[r2SCAN+rVV10] D023 MgAg₃(1 0 0) slab, film thickness 8.1 Å: density of states within about 0.2 eV of the Fermi energy = 0.285 states/eV per atom